Simulation summary

RPBE ΔSCF on r2SCAN+rVV10 geometries run on clean Pt(111) surface, Cl atom (bonded to 3 Pt of the surface; one of 2 alike) of the adsorbed product of the step TiCl3* → TiCl2* + Cl* (earlier: TiCl4 dissociates at its bond to Cl), coverage 0.94 per nm² (remark: its lab check passed, but had no case like this; the program warned about the relaxation's electronic state; the product may have lower forms) finished: Cl 2p3/2 core-level binding energy relative to EF (calibrated against one experimental peak) = 198.40 eV
PBEsol ΔSCF on HSE06 geometries run on Al2O3 on InGaZnO4 (both amorphous), added Cl atom (bonded to 2 Ga at 2.55 to 2.62 Å and 1 In at 2.58 Å; 2.0 Å into the amorphous InGaZnO4 from the interface) at an O vacancy with added 2 Cl (charge 0; 0.4 Å into the amorphous InGaZnO4 from the interface) in a stack (remark: atoms' shifts narrowly missed their lab check; one small model of the interface; includes a wider rearrangement of the stack) finished: Cl 2p3/2 BE vs. amorphous InGaZnO4 VBM (calibrated to one measured line) = 196.99 eV
PBEsol ΔSCF on r2SCAN+rVV10 geometries run on low-cristobalite SiO2 (101) facet terminated by single silanols at 4.9/nm², Cl atom (in C2H5Cl3W; bonded to W; accepting an H bond from O; one of 3 alike) of the adsorbed product of the step O-WCl4* + BEt3 → O-WEtCl3* + BEt2Cl (earlier: WCl5 binds at O-H and loses Cl as HCl), coverage 0.61 per nm² (remark: its lab check passed, but had no case like this; the product may have lower forms) finished: Cl 2p3/2 binding energy (referenced to the vacuum level of the adsorbate-free surface, calibrated to one measured line) = 204.79 eV
PBEsol ΔSCF on r2SCAN+rVV10 geometries run on bare Ta(110), Cl atom (in BCl; bonded to B) of reacted BCl3 (split into BCl (on Ta) and 2 × Cl (on Ta)), coverage 0.81 per nm² (remark: its lab check passed, but had no case like this; other products may be lower) finished: Cl 2p3/2 core-level binding energy relative to EF (calibrated against one experimental peak) = 198.56 eV
PBEsol ΔSCF on r2SCAN+rVV10 geometries run on bare β-Si3N4 (0001) surface, Cl atom (bonded to Si, and to Si of the surface; Cl-Si 2.48 Å, Cl-surface Si 2.08 Å) of intact adsorbed Si2Cl6, coverage 0.67 per nm² (remark: its lab check passed, but had no case like this; the surface is metastable, as it has a lower form; partly dissociated, with a bond stretched by over 18%; at best metastable, as a reacted form is lower) finished: Cl 2p3/2 binding energy (referenced to the vacuum level of the adsorbate-free surface, calibrated to one measured line) = 205.48 eV
PBEsol ΔSCF on r2SCAN+rVV10 geometries run on bare β-Ga2O3 (010) surface, Cl atom (bonded to 2 Ga of the surface; one of 2 alike) of reacted Si2Cl6 (split into Cl4Si2 (on O) and 2 × Cl (on Ga)), coverage 0.73 per nm² (remark: its lab check passed, but had no case like this; the surface is metastable, as it has a lower form; other products may be lower) finished: Cl 2p3/2 binding energy (referenced to the vacuum level of the adsorbate-free surface, calibrated to one measured line) = 205.26 eV
PBEsol ΔSCF on r2SCAN+rVV10 geometries run on AlN(0001), with OH on three in four of the top Al atoms and H2O on the rest, Cl atom (bonded to Zr; accepting an H bond from O; one of 4 alike) of intact adsorbed ZrCl4, coverage 1.00 per nm² (remark: its lab check passed, but had no case like this; the slab has an unscreened polarization field; the surface is metastable, as it has a lower form; partly dissociated, with a bond stretched by over 18%; the slab's own field lowers the top's lines by roughly 0.55 eV against the substrate's; a bond of the surface opens) finished: Cl 2p3/2 binding energy (referenced to the vacuum level of the adsorbate-free surface, calibrated to one measured line) = 202.79 eV
PBEsol ΔSCF on r2SCAN+rVV10 geometries run on hydroxylated anatase TiO2 (001) facet with 4.7 singly coordinated OH groups per nm², Cl atom (bonded to Si; one of 2 alike) of intact adsorbed SiCl4, coverage 0.78 per nm² (remark: its lab check passed, but had no case like this; the real surface's full reconstruction is left out) finished: Cl 2p3/2 binding energy (referenced to the vacuum level of the adsorbate-free surface, calibrated to one measured line) = 205.00 eV
HSE06 ΔSCF on r2SCAN+rVV10 geometries run on bare Si0.5Ge0.5(100), with buckled dimers (p(2×2)), Cl atom (bonded to Mo, and to Si of the surface) of intact adsorbed MoO2Cl2, coverage 0.82 per nm² (remark: its lab check passed, but had no case like this; one random arrangement of the alloy; at best metastable, as a reacted form is lower; less sure, as electrons probably drifted into a level that the hole pulls down) finished: Cl 2p3/2 binding energy (referenced to the vacuum level of the adsorbate-free surface, calibrated to one measured line) = 204.55 eV
HSE06 ΔSCF on r2SCAN+rVV10 geometries run on hydroxylated monoclinic ZrO2(-111) surface (4.5 bridging OH/nm²), Cl atom (bonded to B; accepting an H bond from O) of intact adsorbed BCl3, coverage 0.75 per nm² (remark: its lab check passed, but had no case like this; a bond of the surface opens) finished: Cl 2p3/2 binding energy (referenced to the vacuum level of the adsorbate-free surface, calibrated to one measured line) = 204.35 eV
HSE06 ΔSCF run on SiO2 on Si0.75Ge0.25(110) pseudomorphic to Si, added Cl atom (bonded to 1 Si at 2.00 Å; 4.9 Å into the amorphous SiO2 from the interface) at a Si dangling bond (backed by three O) with added Cl (charge 0; 4.6 Å into the amorphous SiO2 from the interface) in a stack (remark: atoms' shifts narrowly missed their lab check; one small model of the interface) finished: Cl 2p3/2 line position on the binding-energy scale (Si0.75Ge0.25 VBM at zero, calibrated to one measured line) = 199.42 eV
RPBE ΔSCF on r2SCAN+rVV10 geometries run on Ru(0001)-(2×2) with 0.25 ML of O in hcp sites, Cl atom (bonded to P; one of 3 alike) of intact adsorbed PCl3, coverage 0.99 per nm² (remark: its lab check passed, but had no case like this; at best metastable, as a reacted form is lower) finished: Cl 2p3/2 core-level binding energy relative to EF (calibrated against one experimental peak) = 199.03 eV
r2SCAN ΔSCF on r2SCAN+rVV10 geometries run on clean Rh(111) surface, Cl atom (in Cl4Ta; bonded to Ta, and to Rh of the surface; one of 3 alike) of the adsorbed product of the step TaCl5 → TaCl4* + Cl*, coverage 1.01 per nm² (remark: its lab check passed, but had no case like this; the product may have lower forms) finished: Cl 2p3/2 core-level binding energy relative to EF (calibrated against one experimental peak) = 198.58 eV
RPBE ΔSCF on r2SCAN+rVV10 geometries run on bare C54-TiSi2(001), Cl atom (bonded to Ti of the surface; one of 3 alike) of reacted PCl3 (split into P (on Si and Ti) and 3 × Cl (on Ti)), coverage 0.64 per nm² (remark: its lab check passed, but had no case like this; the thin slab distorts; the surface is metastable, as it has a lower form; other products may be lower) finished: Cl 2p3/2 core-level binding energy relative to EF (calibrated against one experimental peak) = 197.87 eV
RPBE ΔSCF on r2SCAN+rVV10 geometries run on clean TiN(100), Cl atom (in Cl4W; bonded to W, and to Ti of the surface; one of 4 alike) of the adsorbed product of the step WCl5 → WCl4* + Cl*, coverage 0.86 per nm² (remark: its lab check passed, but had no case like this; may be in another magnetic state; the product may have lower forms) finished: Cl 2p3/2 core-level binding energy relative to EF (calibrated against one experimental peak) = 199.15 eV
PBEsol ΔSCF on r2SCAN+rVV10 geometries run on hydroxyl-covered (0001) face of alpha-Al2O3 bearing 15.3 bridged OH groups per square nanometre, Cl atom (in Cl4Si2; bonded to Si) of the adsorbed product of the step O-H* + O-Si(SiCl3)Cl2* → (O)2Si(SiCl3)Cl* + HCl (earlier: Si2Cl6 binds at O-H and loses Cl as HCl; SiCl3 = trichlorosilyl), coverage 0.73 per nm² (remark: its lab check passed, but had no case like this; the product may have lower forms) finished: Cl 2p3/2 binding energy (referenced to the vacuum level of the adsorbate-free surface, calibrated to one measured line) = 203.55 eV
r2SCAN ΔSCF on r2SCAN+rVV10 geometries run on (OH + H)/Ge(100)-(2×1) (one pair per dimer, all OH on one side of the row), Cl atom (in Cl3Si; bonded to Si; one of 3 alike) of the adsorbed product of the step O-H* + SiCl4 → O-SiCl3* + HCl, coverage 0.78 per nm² (remark: its lab check passed, but had no case like this; the product may have lower forms) finished: Cl 2p3/2 binding energy (referenced to the vacuum level of the adsorbate-free surface, calibrated to one measured line) = 205.07 eV
PBEsol ΔSCF on r2SCAN+rVV10 geometries run on fluorinated wurtzite ZnO(0001), with 5.6 bridging F per nm², Cl atom (bonded to 3 Zn of the surface) of reacted SiMe3Cl (split into C3H9FSi (with F from the slab, with no bond to the surface) and Cl (on Zn)), coverage 0.92 per nm² (remark: its lab check passed, but had no case like this; the slab has an unscreened polarization field; the slab's own field lowers the top's lines by roughly 0.2 eV against the substrate's; other products may be lower) finished: Cl 2p3/2 binding energy (referenced to the vacuum level of the adsorbate-free surface, calibrated to one measured line) = 204.33 eV
r2SCAN ΔSCF on r2SCAN+rVV10 geometries run on bare (111) surface of cubic bixbyite Y2O3, Cl atom (in Cl3Hf; bonded to Hf) of reacted HfCl4 (split into Cl3Hf (on O and Y) and Cl (on Y)), coverage 0.52 per nm² (remark: its lab check passed, but had no case like this; other products may be lower) finished: Cl 2p3/2 binding energy (referenced to the vacuum level of the adsorbate-free surface, calibrated to one measured line) = 202.60 eV
HSE06 ΔSCF on r2SCAN+rVV10 geometries run on a-HfO2 with OH coverage of 6.7 nm⁻², Cl atom (bonded to Si; accepting an H bond from O) of intact adsorbed SiMeCl3, coverage 0.84 per nm² (remark: its lab check passed, but had no case like this; one small patch, and a learned potential made the glass; at best metastable, as a reacted form is lower; a bond of the surface opens) finished: Cl 2p3/2 binding energy (referenced to the vacuum level of the adsorbate-free surface, calibrated to one measured line) = 204.35 eV
PBEsol ΔSCF on r2SCAN+rVV10 geometries run on bare GaN(10-10), Cl atom (bonded to N of the surface) of reacted Cl2 (split into Cl (on N) and Cl (on Ga)), coverage 1.01 per nm² (remark: its lab check passed, but had no case like this; other products may be lower; less sure, as electrons probably drifted into a level that the hole pulls down) finished: Cl 2p3/2 binding energy (referenced to the vacuum level of the adsorbate-free surface, calibrated to one measured line) = 205.11 eV
PBEsol ΔSCF on r2SCAN+rVV10 geometries run on bare, distorted (100) surface of cubic TaN, Cl atom (bonded to Ta) of intact adsorbed TaCl5, coverage 0.65 per nm² (remark: its lab check passed, but had no case like this; the thin slab distorts; the surface is metastable, as it has a lower form; the slab is probably too thin, so it may be 0.4 eV off; a charge-transfer final state, so the main line may lie higher) finished: Cl 2p3/2 core-level binding energy relative to EF (calibrated against one experimental peak) = 197.82 eV
PBEsol ΔSCF on r2SCAN+rVV10 geometries run on clean In0.5Ga0.5As(110), Cl atom (bonded to As and In of the surface) of reacted ClF3 (split into Cl (on As and In), F (on Ga), F (on In) and F (on Ga and In)), coverage 0.69 per nm² (remark: its lab check passed, but had no case like this; the alloy is an ordered stand-in; other products may be lower) finished: Cl 2p3/2 binding energy (referenced to the vacuum level of the adsorbate-free surface, calibrated to one measured line) = 203.70 eV
RPBE ΔSCF on r2SCAN+rVV10 geometries run on clean Ni(111) surface, Cl atom (in Cl4Mo; bonded to Mo, and to 2 Ni of the surface; one of 2 alike) of the adsorbed product of the step MoCl5 → MoCl4* + Cl*, coverage 1.20 per nm² (remark: its lab check passed, but had no case like this; the product may have lower forms) finished: Cl 2p3/2 core-level binding energy relative to EF (calibrated against one experimental peak) = 198.55 eV
PBEsol ΔSCF on r2SCAN+rVV10 geometries run on clean Cu(100) surface, Cl atom (in Cl4W; bonded to W, and to Cu of the surface; one of 4 alike) of the adsorbed product of the step WCl5 → WCl4* + Cl*, coverage 0.99 per nm² (remark: its lab check passed, but had no case like this; may be in another magnetic state; the product may have lower forms) finished: Cl 2p3/2 core-level binding energy relative to EF (calibrated against one experimental peak) = 198.58 eV